DFT results

Calculations on triclinic ordered Zr₀.₂₅Hf₀.₂₅Ti₀.₅O₂ (#2) with HSE06 (remark: doubtful: it includes the strain energy of another functional's geometry) yield an energy of mixing from ZrTi3O8 and ZrHf3O8 in the C2/m structure of 6.418 meV/atom.